Relaxed structures from a DFT study of Au on Sn's site in SnO2 (P42/mnm)

They can include metastable forms and reference structures, such as a clean host or a free molecule. Learned potentials proposed many of the starting structures, and made any amorphous part.

A periodic cell (AuO80Sn39, charge +1), relaxed in HSE06:
120
Lattice="9.5091 -4.7546 -6.3757 -4.7546 -9.5091 6.3757 -9.5091 4.7546 -6.3757" pbc="T T T"
O 0.895 -0.891 -11.209
O 1.437 -3.273 -9.578
O -1.445 -1.452 -9.561
O -3.268 1.437 -9.578
Sn 0 0 -9.55
O -3.836 -5.686 -7.966
O -0.928 -3.844 -7.967
O 3.836 -3.83 -7.977
Sn -2.374 -2.381 -7.964
Sn 2.375 -2.38 -7.97
O -3.824 -0.924 -7.971
O 0.921 -0.922 -7.972
O -5.659 0.922 -7.973
O -3.35 -8.098 -6.376
O -1.49 -6.245 -6.376
O 3.298 -6.209 -6.376
Sn -4.755 -4.752 -6.376
Sn -0.006 -4.765 -6.376
Sn 4.748 -4.754 -6.376
O -3.299 -3.301 -6.376
O 1.453 -3.304 -6.376
O 6.207 -3.297 -6.376
O -6.208 -1.455 -6.376
O -1.45 -1.457 -6.376
Sn -4.743 -0.008 -6.376
Sn 0 0 -6.376
O -8.048 1.455 -6.376
O -3.293 1.456 -6.376
O -5.65 -8.617 -4.833
O -0.935 -8.59 -4.788
O 3.84 -8.584 -4.782
Sn -7.15 -7.115 -4.793
Sn -2.387 -7.138 -4.765
Sn 2.377 -7.131 -4.781
Sn 7.141 -7.125 -4.765
O -3.836 -5.686 -4.785
O 0.914 -5.678 -4.782
O 5.689 -5.673 -4.788
O -5.678 -3.837 -4.78
O -0.927 -3.844 -4.785
O 3.837 -3.829 -4.775
Sn -7.132 -2.377 -4.782
Sn -2.374 -2.381 -4.787
Sn 2.375 -2.38 -4.781
O -8.587 -0.916 -4.78
O -3.824 -0.924 -4.78
O 0.921 -0.922 -4.779
O -5.659 0.921 -4.779
Sn -7.114 2.361 -4.793
O -1.486 -10.946 -3.202
Sn -0.01 -9.5 -3.19
Sn 4.758 -9.508 -3.186
O -3.31 -8.057 -3.185
O 1.454 -8.053 -3.189
O 6.216 -8.052 -3.184
O -6.192 -6.235 -3.203
O -1.462 -6.211 -3.184
O 3.3 -6.21 -3.189
Sn -4.752 -4.753 -3.19
Sn -0.003 -4.755 -3.186
Sn 4.764 -4.763 -3.19
Sn -9.519 -4.745 -3.186
O -8.055 -3.299 -3.187
O -3.294 -3.297 -3.192
O 1.437 -3.274 -3.173
O -10.971 -1.457 -3.192
O -6.209 -1.455 -3.187
O -1.445 -1.452 -3.191
Sn -9.513 0 -3.19
Sn -4.745 -0.009 -3.186
Sn 0 0 -3.201
O -3.269 1.438 -3.174
Sn 2.359 -11.87 -1.583
O 0.904 -10.43 -1.597
O -5.676 -8.586 -1.597
O -0.931 -8.585 -1.596
O 3.832 -8.592 -1.595
Sn -7.13 -7.128 -1.594
Sn -2.381 -7.127 -1.588
Sn 2.377 -7.131 -1.594
O -8.592 -5.679 -1.601
O -3.828 -5.664 -1.591
O 0.923 -5.671 -1.595
O -10.444 -3.835 -1.587
O -5.669 -3.83 -1.594
O -0.919 -3.823 -1.59
Sn -11.896 -2.383 -1.61
Sn -7.132 -2.377 -1.595
Sn -2.368 -2.371 -1.61
Sn 2.395 -2.393 -1.583
O -8.595 -0.924 -1.594
O -3.82 -0.919 -1.587
O 0.895 -0.892 -1.542
O -1.462 -10.964 0
O 3.293 -10.963 0
Sn -0.013 -9.5 0
O -3.305 -8.051 0
O 1.453 -8.053 0
O -10.962 -6.211 0
O -6.208 -6.205 0
O -1.456 -6.207 0
Sn -9.503 -4.754 0
Sn 0 -4.757 0
Sn -4.749 -4.744 0
O -8.053 -3.299 0
O -3.265 -3.264 0
O -1.405 -1.41 0
Au 0 0 0
O 0.904 -10.43 1.597
O -5.676 -8.586 1.597
O -0.931 -8.585 1.596
Sn -7.13 -7.128 1.594
Sn -2.381 -7.127 1.589
O -8.592 -5.679 1.601
O -3.828 -5.664 1.591
O -0.919 -3.822 1.59
O -1.487 -10.946 3.202
O -3.31 -8.057 3.185
O -6.192 -6.235 3.203
O -5.65 -8.617 4.833

A periodic cell (AuO80Sn39, net moment 1 μB), relaxed in HSE06:
120
Lattice="9.5091 -4.7546 -6.3757 -4.7546 -9.5091 6.3757 -9.5091 4.7546 -6.3757" pbc="T T T"
O 0.968 -0.966 -11.043
O -3.277 1.444 -9.576
O 1.476 -3.333 -9.541
O -1.46 -1.453 -9.548
Sn 0.019 -0.019 -9.547
O -3.84 -5.682 -7.975
O -0.929 -3.844 -7.963
O 3.838 -3.842 -7.962
Sn -2.383 -2.382 -7.966
Sn 2.382 -2.389 -7.956
O -3.837 -0.923 -7.97
O -5.677 0.93 -7.973
O 0.931 -0.932 -7.947
O -3.336 -8.086 -6.377
O -1.485 -6.24 -6.375
O 3.301 -6.21 -6.375
Sn -4.76 -4.76 -6.38
Sn -0.012 -4.768 -6.372
Sn 4.76 -4.755 -6.373
O -3.304 -3.306 -6.377
O 1.452 -3.31 -6.363
O 6.209 -3.295 -6.382
O -6.212 -1.454 -6.377
O -1.458 -1.46 -6.377
Sn -4.754 0.002 -6.38
Sn 0 0 -6.376
O -8.05 1.455 -6.369
O -3.301 1.462 -6.388
O -5.643 -8.621 -4.797
O -0.934 -8.592 -4.78
O 3.846 -8.571 -4.792
Sn -7.124 -7.14 -4.8
Sn -2.395 -7.149 -4.771
Sn 2.376 -7.131 -4.783
Sn 7.15 -7.117 -4.771
O -3.835 -5.682 -4.786
O 0.915 -5.679 -4.779
O 5.684 -5.673 -4.781
O -5.674 -3.833 -4.782
O -0.932 -3.846 -4.784
O 3.832 -3.832 -4.776
Sn -7.13 -2.377 -4.782
Sn -2.383 -2.382 -4.787
Sn 2.37 -2.378 -4.773
O -8.59 -0.925 -4.779
O -3.833 -0.922 -4.785
O 0.916 -0.918 -4.779
O -5.678 0.911 -4.786
Sn -7.119 2.365 -4.764
O -1.427 -10.989 -3.165
Sn -0.003 -9.51 -3.187
Sn 4.753 -9.503 -3.194
O 1.455 -8.054 -3.19
O 6.213 -8.052 -3.19
O -3.307 -8.044 -3.171
O -6.193 -6.227 -3.203
O -1.459 -6.211 -3.188
O 3.297 -6.208 -3.189
Sn -9.51 -4.755 -3.189
Sn -4.749 -4.754 -3.191
Sn -0.006 -4.755 -3.185
Sn 4.755 -4.753 -3.187
O -8.052 -3.301 -3.187
O -3.296 -3.297 -3.187
O 1.438 -3.282 -3.172
O -10.968 -1.456 -3.186
O -6.209 -1.455 -3.186
O -1.448 -1.464 -3.204
Sn -9.508 -0.005 -3.182
Sn -4.752 0.002 -3.189
O -3.328 1.481 -3.21
Sn 2.364 -11.873 -1.612
O 0.923 -10.42 -1.59
O -5.671 -8.59 -1.597
O -0.922 -8.586 -1.591
O 3.835 -8.584 -1.596
Sn -7.124 -7.131 -1.603
Sn -2.372 -7.127 -1.589
Sn 2.375 -7.132 -1.594
O -8.586 -5.677 -1.6
O -3.823 -5.663 -1.591
O 0.919 -5.675 -1.593
O -10.439 -3.836 -1.594
O -5.67 -3.829 -1.597
O -0.92 -3.827 -1.59
Sn -11.905 -2.392 -1.605
Sn -7.131 -2.378 -1.593
Sn -2.36 -2.36 -1.605
Sn 2.369 -2.368 -1.576
O -8.6 -0.937 -1.584
O -3.821 -0.916 -1.596
O 0.888 -0.887 -1.579
O -1.454 -10.97 0.012
O 3.295 -10.963 -0.007
Sn -0.001 -9.51 0.004
O 1.457 -8.055 0.002
O -3.297 -8.049 0.001
O -10.964 -6.213 0.006
O -6.207 -6.198 -0.012
O -1.451 -6.203 0.001
Sn -9.515 -4.753 -0.003
Sn -4.743 -4.74 -0.003
Sn 0.005 -4.749 0.004
O -8.056 -3.299 0
O -3.27 -3.268 -0.001
O -1.419 -1.423 0.001
Au 0 0 0
O 0.922 -10.438 1.598
O -5.685 -8.577 1.571
O -0.918 -8.585 1.595
Sn -7.136 -7.119 1.58
Sn -2.372 -7.126 1.59
O -8.593 -5.666 1.586
O -3.826 -5.665 1.587
O -0.915 -3.826 1.6
O -1.477 -10.952 3.201
Sn -4.774 -9.49 3.171
O -3.295 -8.056 3.172
O -6.231 -6.176 3.165
O -5.723 -8.542 4.668

A periodic cell (AuO80Sn39, net moment 1 μB), relaxed in HSE06:
120
Lattice="9.5091 -4.7546 -6.3757 -4.7546 -9.5091 6.3757 -9.5091 4.7546 -6.3757" pbc="T T T"
O 0.904 -0.904 -11.191
O 1.448 -3.277 -9.575
O -1.459 -1.454 -9.57
Sn 0 0 -9.568
O -3.283 1.44 -9.576
O -3.824 -5.663 -7.973
O -0.911 -3.822 -7.974
O 3.83 -3.826 -7.972
Sn -2.372 -2.374 -7.972
Sn 2.38 -2.37 -7.974
O -3.831 -0.921 -7.97
O 0.921 -0.92 -7.975
O -5.67 0.927 -7.97
O -3.229 -7.988 -6.375
O -1.424 -6.182 -6.376
O 3.295 -6.211 -6.376
Sn -4.745 -4.754 -6.376
Sn 4.75 -4.759 -6.376
Sn 0.014 -4.74 -6.375
O -3.295 -3.292 -6.375
O 1.46 -3.287 -6.375
O 6.203 -3.3 -6.376
O -6.207 -1.456 -6.376
O -1.452 -1.451 -6.376
Sn -4.752 -0.004 -6.376
Sn 0 0 -6.376
O -3.296 1.449 -6.376
O -8.051 1.452 -6.375
O -5.659 -8.606 -4.816
O -0.902 -8.58 -4.779
O 3.818 -8.602 -4.776
Sn -7.135 -7.132 -4.794
Sn -2.357 -7.115 -4.782
Sn 2.377 -7.132 -4.779
Sn 7.112 -7.149 -4.782
O -3.824 -5.662 -4.778
O 0.937 -5.662 -4.776
O 5.656 -5.684 -4.779
O -5.682 -3.837 -4.785
O -0.911 -3.822 -4.777
O 3.831 -3.825 -4.779
Sn -7.132 -2.377 -4.784
Sn -2.372 -2.374 -4.779
Sn 2.38 -2.37 -4.777
O -8.582 -0.918 -4.785
O -3.831 -0.921 -4.781
O 0.921 -0.92 -4.775
O -5.67 0.926 -4.781
Sn -7.129 2.378 -4.793
O -1.471 -10.95 -3.2
Sn 0.001 -9.505 -3.188
Sn 4.75 -9.513 -3.184
O -3.295 -8.055 -3.194
O 1.456 -8.053 -3.184
O 6.203 -8.055 -3.183
O -6.202 -6.232 -3.2
O -1.449 -6.209 -3.183
O 3.298 -6.211 -3.184
Sn -9.508 -4.751 -3.187
Sn -4.759 -4.758 -3.191
Sn 0.004 -4.751 -3.184
Sn 4.753 -4.758 -3.188
O -8.053 -3.298 -3.191
O -3.306 -3.3 -3.192
O 1.448 -3.277 -3.175
O -10.958 -1.454 -3.193
O -6.211 -1.456 -3.191
O -1.459 -1.454 -3.181
Sn -9.505 0.004 -3.191
Sn -4.756 -0.003 -3.187
Sn 0 0 -3.183
O -3.284 1.441 -3.176
Sn 2.374 -11.886 -1.582
O 0.916 -10.435 -1.594
O -5.676 -8.589 -1.6
O -0.924 -8.588 -1.595
O 3.828 -8.591 -1.591
Sn -7.134 -7.139 -1.598
Sn -2.383 -7.135 -1.596
Sn 2.377 -7.132 -1.592
O -8.585 -5.684 -1.596
O -3.843 -5.687 -1.598
O 0.927 -5.672 -1.59
O -10.411 -3.825 -1.596
O -5.691 -3.847 -1.6
O -0.93 -3.846 -1.597
Sn -11.867 -2.36 -1.594
Sn -7.132 -2.377 -1.596
Sn -2.397 -2.394 -1.594
Sn 2.38 -2.377 -1.582
O -8.572 -0.907 -1.6
O -3.853 -0.929 -1.596
O 0.904 -0.903 -1.559
O -1.459 -10.958 0
O 3.297 -10.961 0
Sn -0.003 -9.505 0
O -3.302 -8.058 0
O 1.453 -8.053 0
O -10.958 -6.209 0
O -6.215 -6.222 0
O -1.46 -6.217 0
Sn -4.768 -4.769 0
Sn -0.009 -4.755 0
Sn -9.505 -4.75 0
O -8.05 -3.298 0
O -3.331 -3.327 0
O -1.526 -1.521 0
Au 0 0 0
O 0.915 -10.436 1.595
O -5.676 -8.589 1.6
O -0.924 -8.588 1.595
Sn -7.134 -7.139 1.598
Sn -2.383 -7.135 1.596
O -8.585 -5.683 1.597
O -3.843 -5.687 1.599
O -0.93 -3.846 1.597
O -1.471 -10.949 3.2
O -3.295 -8.055 3.195
O -6.202 -6.232 3.2
O -5.659 -8.605 4.816

A periodic cell (AuO80Sn39, charge -1, net moment 2 μB), relaxed in HSE06:
120
Lattice="9.5091 -4.7546 -6.3757 -4.7546 -9.5091 6.3757 -9.5091 4.7546 -6.3757" pbc="T T T"
O 0.947 -0.948 -11.063
O 1.474 -3.322 -9.552
O -1.468 -1.463 -9.551
Sn 0 0 -9.559
O -3.326 1.473 -9.552
O -3.831 -5.665 -7.977
O -0.919 -3.829 -7.97
O 3.83 -3.836 -7.963
Sn -2.383 -2.378 -7.97
Sn 2.379 -2.377 -7.969
O -3.843 -0.922 -7.967
O 0.924 -0.924 -7.958
O -5.688 0.921 -7.967
O -3.248 -8.006 -6.376
O -1.437 -6.192 -6.376
O 3.3 -6.211 -6.376
Sn -4.755 -4.764 -6.376
Sn 0.003 -4.75 -6.376
Sn 4.764 -4.758 -6.376
O -3.302 -3.301 -6.376
O 1.459 -3.3 -6.376
O 6.204 -3.294 -6.376
O -6.212 -1.455 -6.376
O -1.462 -1.456 -6.376
Sn -4.762 0.005 -6.376
Sn 0 0 -6.376
O -8.049 1.451 -6.376
O -3.305 1.458 -6.376
O -0.908 -8.584 -4.772
O 3.828 -8.586 -4.783
Sn -7.124 -7.141 -4.779
Sn -2.375 -7.131 -4.782
Sn 2.377 -7.132 -4.783
Sn 7.13 -7.132 -4.782
O -3.831 -5.665 -4.775
O 0.927 -5.677 -4.783
O 5.663 -5.679 -4.772
O -5.677 -3.829 -4.785
O -0.918 -3.829 -4.781
O 3.83 -3.836 -4.789
Sn -7.132 -2.377 -4.782
Sn -2.383 -2.379 -4.781
Sn 2.379 -2.377 -4.783
O -8.587 -0.925 -4.784
O -3.842 -0.922 -4.784
O 0.924 -0.924 -4.794
O -5.688 0.921 -4.785
Sn -7.14 2.387 -4.779
O -5.702 -8.561 -4.687
O -1.429 -10.982 -3.176
Sn 0.008 -9.516 -3.186
Sn 4.75 -9.509 -3.19
O 1.458 -8.054 -3.187
O 6.203 -8.056 -3.189
O -3.287 -8.045 -3.175
O -6.229 -6.186 -3.177
O -1.448 -6.207 -3.189
O 3.296 -6.209 -3.187
Sn -9.502 -4.761 -3.19
Sn -4.759 -4.754 -3.186
Sn 0.005 -4.755 -3.19
Sn 4.747 -4.748 -3.186
O -8.051 -3.299 -3.189
O -3.307 -3.301 -3.186
O 1.474 -3.323 -3.199
O -10.957 -1.453 -3.187
O -6.213 -1.455 -3.189
O -1.468 -1.463 -3.2
Sn -9.504 0 -3.186
Sn -4.762 0.007 -3.19
Sn 0 0 -3.192
O -3.326 1.473 -3.2
O 0.947 -0.948 -1.688
Sn 2.385 -11.895 -1.597
O 0.933 -10.43 -1.591
O -5.679 -8.585 -1.582
O -0.912 -8.587 -1.592
O 3.833 -8.584 -1.591
Sn -7.134 -7.132 -1.593
Sn -2.372 -7.13 -1.595
Sn 2.377 -7.132 -1.593
O -8.585 -5.672 -1.587
O -3.836 -5.68 -1.594
O 0.922 -5.68 -1.591
O -10.417 -3.829 -1.604
O -5.682 -3.832 -1.593
O -0.924 -3.844 -1.601
Sn -11.885 -2.377 -1.594
Sn -7.132 -2.377 -1.593
Sn -2.379 -2.377 -1.594
Sn 2.369 -2.368 -1.597
O -8.582 -0.922 -1.593
O -3.846 -0.925 -1.603
O -1.449 -10.966 0
O 3.295 -10.96 0
Sn 0.007 -9.514 0
O -3.293 -8.053 0
O 1.458 -8.054 0
O -10.959 -6.215 0
O -6.213 -6.209 0
O -1.452 -6.207 0
Sn -9.519 -4.751 0
Sn -4.757 -4.758 0
Sn 0 -4.745 0
O -8.055 -3.298 0
O -3.317 -3.316 0
O -1.506 -1.503 0
Au 0 0 0
O 0.933 -10.43 1.591
O -5.679 -8.585 1.582
O -0.912 -8.587 1.591
Sn -7.134 -7.132 1.593
Sn -2.372 -7.13 1.594
O -8.585 -5.672 1.587
O -3.836 -5.68 1.595
O -0.924 -3.844 1.601
O -1.429 -10.982 3.176
O -3.287 -8.045 3.175
O -6.229 -6.186 3.176
O -5.702 -8.561 4.687

A periodic cell (AuO80Sn39, charge +1), relaxed in DD-r2SCAN (24.3% exact exchange):
120
Lattice="9.4416 -4.7208 -6.343 -4.7208 -9.4416 6.343 -9.4416 4.7208 -6.343" pbc="T T T"
O 0.891 -0.888 -11.151
O 1.425 -3.252 -9.529
O -1.433 -1.44 -9.512
Sn 0 0 -9.5
O -3.246 1.424 -9.528
O -3.807 -5.648 -7.925
O -0.922 -3.815 -7.926
O 3.808 -3.801 -7.936
Sn -2.357 -2.365 -7.923
Sn 2.359 -2.364 -7.929
O -3.794 -0.919 -7.93
O 0.917 -0.918 -7.931
O -5.621 0.917 -7.931
O -3.325 -8.041 -6.343
O -1.475 -6.197 -6.343
O 3.276 -6.163 -6.343
Sn -4.721 -4.718 -6.343
Sn -0.006 -4.732 -6.343
Sn 4.715 -4.721 -6.343
O -3.277 -3.28 -6.343
O 1.441 -3.283 -6.343
O 6.163 -3.278 -6.343
O -6.161 -1.443 -6.343
O -1.438 -1.445 -6.343
Sn -4.709 -0.008 -6.343
Sn 0 0 -6.343
O -7.994 1.444 -6.343
O -3.272 1.443 -6.343
O -5.612 -8.554 -4.808
O -0.929 -8.527 -4.764
O 3.811 -8.522 -4.757
Sn -7.098 -7.066 -4.768
Sn 2.36 -7.081 -4.756
O -3.807 -5.648 -4.761
O 0.91 -5.64 -4.757
O 5.65 -5.636 -4.764
O -5.639 -3.809 -4.756
O -0.922 -3.815 -4.76
Sn -7.081 -2.36 -4.757
Sn -2.357 -2.365 -4.762
Sn 2.359 -2.364 -4.757
O -8.523 -0.912 -4.756
O -3.794 -0.919 -4.755
O 0.917 -0.918 -4.755
O -5.621 0.917 -4.755
Sn -7.065 2.346 -4.768
Sn -2.368 -7.086 -4.741
Sn 7.089 -7.076 -4.741
O 3.808 -3.8 -4.75
O -1.474 -10.866 -3.186
Sn -0.009 -9.433 -3.173
Sn 4.724 -9.441 -3.169
O -3.288 -8.002 -3.169
O 1.441 -7.998 -3.172
O 6.169 -7.997 -3.167
O -6.146 -6.19 -3.186
O -1.449 -6.165 -3.167
O 3.279 -6.164 -3.172
Sn -9.451 -4.712 -3.169
Sn -4.718 -4.721 -3.173
Sn -0.003 -4.721 -3.169
Sn 4.73 -4.729 -3.173
O -8 -3.278 -3.171
O -3.272 -3.276 -3.176
O 1.425 -3.252 -3.156
O -10.89 -1.445 -3.176
O -6.162 -1.443 -3.171
O -1.433 -1.44 -3.173
Sn -9.444 0 -3.173
Sn -4.711 -0.009 -3.169
Sn 0 0 -3.185
O -3.247 1.425 -3.157
Sn 2.344 -11.787 -1.574
O 0.9 -10.359 -1.588
O -5.638 -8.524 -1.588
O -0.927 -8.523 -1.588
O 3.802 -8.53 -1.587
Sn -7.079 -7.078 -1.586
Sn -2.364 -7.077 -1.58
Sn 2.36 -7.081 -1.585
O -8.529 -5.641 -1.593
O -3.799 -5.627 -1.583
O 0.919 -5.633 -1.587
O -10.371 -3.806 -1.579
O -5.631 -3.802 -1.586
O -0.914 -3.794 -1.582
Sn -11.809 -2.365 -1.601
Sn -7.081 -2.361 -1.587
Sn -2.353 -2.356 -1.601
Sn 2.377 -2.375 -1.575
O -8.531 -0.919 -1.586
O -3.791 -0.915 -1.579
O 0.891 -0.888 -1.534
O -1.449 -10.885 0
O 3.274 -10.886 0
Sn -0.012 -9.434 0
O -3.283 -7.996 0
O 1.441 -7.999 0
O -10.884 -6.164 0
O -6.162 -6.159 0
O -1.444 -6.162 0
Sn -9.436 -4.721 0
Sn -4.714 -4.71 0
Sn 0 -4.723 0
O -7.997 -3.278 0
O -3.246 -3.245 0
O -1.395 -1.401 0
Au 0 0 0
O 0.9 -10.359 1.589
O -5.638 -8.524 1.588
O -0.926 -8.522 1.588
Sn -7.079 -7.078 1.586
Sn -2.364 -7.077 1.581
O -8.529 -5.641 1.593
O -3.799 -5.627 1.583
O -0.914 -3.794 1.582
O -1.474 -10.866 3.186
O -3.288 -8.002 3.17
O -6.146 -6.19 3.187
O -5.612 -8.554 4.809

A periodic cell (AuO80Sn39, net moment 1 μB), relaxed in DD-r2SCAN (24.3% exact exchange):
120
Lattice="9.4416 -4.7208 -6.343 -4.7208 -9.4416 6.343 -9.4416 4.7208 -6.343" pbc="T T T"
O 0.962 -0.961 -10.985
O 1.464 -3.311 -9.493
O -1.448 -1.44 -9.498
Sn 0.017 -0.017 -9.497
O -3.257 1.432 -9.527
O -3.811 -5.644 -7.934
O -0.924 -3.815 -7.922
O 3.809 -3.813 -7.921
Sn -2.365 -2.366 -7.925
Sn 2.365 -2.372 -7.915
O -3.808 -0.919 -7.929
O 0.926 -0.927 -7.906
O -5.638 0.925 -7.932
O -3.28 1.449 -6.354
O -3.313 -8.029 -6.344
O -1.472 -6.193 -6.342
O 3.279 -6.164 -6.343
Sn -4.725 -4.726 -6.347
Sn -0.012 -4.735 -6.34
Sn 4.726 -4.722 -6.34
O -3.282 -3.284 -6.344
O 1.44 -3.29 -6.331
O 6.164 -3.276 -6.349
O -6.166 -1.442 -6.345
O -1.446 -1.447 -6.344
Sn -4.72 0.001 -6.347
Sn 0 0 -6.343
O -7.995 1.444 -6.336
O -5.607 -8.557 -4.77
O -0.929 -8.529 -4.755
O 3.816 -8.509 -4.767
Sn -7.073 -7.09 -4.775
Sn 2.36 -7.08 -4.758
O -3.806 -5.643 -4.761
O 0.911 -5.641 -4.754
O 5.646 -5.635 -4.757
O -5.636 -3.805 -4.758
O -0.927 -3.817 -4.76
O 3.803 -3.803 -4.751
Sn -7.079 -2.36 -4.757
Sn -2.365 -2.365 -4.762
O -8.527 -0.92 -4.755
O -3.804 -0.918 -4.76
O 0.913 -0.914 -4.755
O -5.639 0.906 -4.761
Sn -2.377 -7.098 -4.746
Sn 7.099 -7.067 -4.746
Sn 2.353 -2.362 -4.749
Sn -7.068 2.348 -4.74
Sn -0.003 -9.443 -3.171
Sn 4.719 -9.436 -3.177
O -3.286 -7.988 -3.155
O 1.442 -7.998 -3.173
O 6.167 -7.997 -3.173
O -6.148 -6.18 -3.186
O -1.446 -6.165 -3.172
O 3.275 -6.162 -3.172
Sn -9.443 -4.722 -3.172
Sn -4.716 -4.72 -3.174
Sn -0.005 -4.721 -3.169
Sn 4.722 -4.719 -3.17
O -7.996 -3.28 -3.171
O -3.275 -3.276 -3.171
O 1.427 -3.261 -3.156
O -1.435 -1.453 -3.188
O -10.888 -1.444 -3.17
O -6.163 -1.443 -3.169
Sn -9.44 -0.005 -3.165
Sn -4.718 0.001 -3.172
O -3.306 1.468 -3.193
O -1.415 -10.909 -3.149
Sn 2.347 -11.789 -1.603
O 0.918 -10.347 -1.581
O -5.634 -8.527 -1.587
O -0.917 -8.523 -1.583
O 3.806 -8.521 -1.588
Sn -7.074 -7.08 -1.594
Sn -2.356 -7.076 -1.58
Sn 2.358 -7.081 -1.586
O -8.524 -5.639 -1.591
O -3.794 -5.625 -1.583
O 0.915 -5.637 -1.585
O -10.367 -3.807 -1.586
O -5.632 -3.8 -1.588
O -0.915 -3.798 -1.582
Sn -11.82 -2.374 -1.597
Sn -7.08 -2.361 -1.585
Sn 2.352 -2.352 -1.568
Sn -2.344 -2.344 -1.597
O -8.537 -0.933 -1.576
O -3.792 -0.912 -1.588
O 0.886 -0.885 -1.572
O -1.441 -10.891 0.012
O 3.274 -10.885 -0.006
Sn -0.001 -9.443 0.004
O -3.275 -7.994 0.001
O 1.445 -7.999 0.002
O -10.885 -6.166 0.006
O -6.161 -6.152 -0.011
O -1.439 -6.157 0.001
Sn -9.447 -4.72 -0.002
Sn -4.709 -4.707 -0.003
Sn 0.005 -4.716 0.004
O -8 -3.277 0
O -3.249 -3.248 0
O -1.408 -1.412 0.001
Au 0 0 0
O 0.917 -10.366 1.589
O -5.647 -8.515 1.564
O -0.913 -8.522 1.586
Sn -7.085 -7.069 1.573
Sn -2.356 -7.076 1.582
O -8.53 -5.628 1.578
O -3.797 -5.627 1.58
O -0.91 -3.797 1.592
O -1.464 -10.873 3.184
Sn -4.738 -9.424 3.155
O -3.273 -8.001 3.156
O -6.185 -6.131 3.15
O -5.683 -8.481 4.642

A periodic cell (AuO80Sn39, charge -1, net moment 2 μB), relaxed in DD-r2SCAN (24.3% exact exchange):
120
Lattice="9.4416 -4.7208 -6.343 -4.7208 -9.4416 6.343 -9.4416 4.7208 -6.343" pbc="T T T"
O 0.943 -0.944 -11.003
O 1.463 -3.302 -9.503
O -1.455 -1.451 -9.501
Sn 0 0 -9.51
O -3.305 1.462 -9.502
O -3.801 -5.627 -7.936
O -0.914 -3.8 -7.929
O 3.802 -3.808 -7.921
Sn -2.365 -2.362 -7.929
Sn 2.363 -2.36 -7.928
O -3.813 -0.918 -7.926
O 0.92 -0.919 -7.916
O -5.649 0.915 -7.925
O -3.226 -7.95 -6.343
O 3.279 -6.166 -6.343
O -1.426 -6.147 -6.343
Sn -4.72 -4.731 -6.343
Sn 0.003 -4.717 -6.343
Sn 4.731 -4.725 -6.343
O -3.28 -3.28 -6.343
O 1.447 -3.279 -6.343
O 6.159 -3.273 -6.343
O -6.166 -1.443 -6.343
O -1.45 -1.444 -6.343
Sn -4.727 0.004 -6.343
Sn 0 0 -6.343
O -7.995 1.439 -6.343
O -3.284 1.445 -6.343
O 3.799 -8.523 -4.758
Sn -7.075 -7.089 -4.754
Sn -2.359 -7.081 -4.757
Sn 2.36 -7.081 -4.758
Sn 7.08 -7.081 -4.757
O 0.922 -5.639 -4.758
O -5.638 -3.8 -4.76
O -0.914 -3.8 -4.757
O 3.802 -3.808 -4.764
Sn -7.081 -2.36 -4.758
Sn -2.365 -2.362 -4.756
Sn 2.363 -2.361 -4.758
O -8.525 -0.921 -4.76
O -3.813 -0.918 -4.759
O 0.92 -0.919 -4.769
O -5.649 0.915 -4.76
Sn -7.088 2.368 -4.754
O -5.664 -8.497 -4.66
O -0.904 -8.521 -4.747
O -3.801 -5.627 -4.749
O 5.624 -5.642 -4.747
O -1.416 -10.903 -3.159
Sn 0.007 -9.448 -3.17
Sn 4.716 -9.441 -3.173
O -3.266 -7.99 -3.158
O 1.446 -7.999 -3.17
O 6.157 -8.001 -3.173
O -1.436 -6.162 -3.173
O 3.274 -6.163 -3.17
O -6.184 -6.14 -3.16
Sn -9.434 -4.727 -3.173
Sn -4.726 -4.72 -3.169
Sn 0.005 -4.721 -3.173
Sn 4.713 -4.714 -3.17
O -7.995 -3.278 -3.173
O -3.285 -3.28 -3.17
O 1.463 -3.302 -3.183
O -1.455 -1.451 -3.184
O -10.878 -1.441 -3.17
O -6.167 -1.443 -3.173
Sn -9.437 0 -3.169
Sn -4.728 0.007 -3.173
Sn 0 0 -3.176
O -3.305 1.462 -3.183
O 0.943 -0.944 -1.682
Sn 2.367 -11.81 -1.589
O 0.928 -10.357 -1.582
O -5.641 -8.522 -1.573
O -0.908 -8.524 -1.583
O 3.804 -8.521 -1.583
Sn -7.084 -7.081 -1.585
Sn -2.355 -7.08 -1.586
Sn 2.36 -7.081 -1.585
O -8.522 -5.633 -1.578
O -3.807 -5.641 -1.586
O 0.917 -5.641 -1.583
O -10.345 -3.8 -1.596
O -5.643 -3.803 -1.585
O -0.92 -3.815 -1.593
Sn -11.801 -2.36 -1.585
Sn -7.081 -2.36 -1.585
Sn -2.361 -2.36 -1.586
Sn 2.354 -2.353 -1.589
O -8.52 -0.918 -1.585
O -3.817 -0.921 -1.595
O -1.437 -10.887 0
O 3.274 -10.881 0
Sn 0.006 -9.446 0
O -3.271 -7.997 0
O 1.445 -7.998 0
O -10.88 -6.168 0
O -6.167 -6.163 0
O -1.44 -6.162 0
Sn -9.452 -4.716 0
Sn -4.724 -4.725 0
Sn -0.001 -4.711 0
O -8 -3.276 0
O -3.295 -3.294 0
O -1.495 -1.492 0
Au 0 0 0
O 0.928 -10.357 1.583
O -5.641 -8.522 1.574
O -0.908 -8.524 1.584
Sn -7.084 -7.081 1.585
Sn -2.355 -7.08 1.587
O -8.522 -5.633 1.579
O -3.807 -5.641 1.587
O -0.92 -3.815 1.593
O -1.416 -10.903 3.16
O -3.266 -7.99 3.159
O -6.184 -6.14 3.16
O -5.664 -8.498 4.661
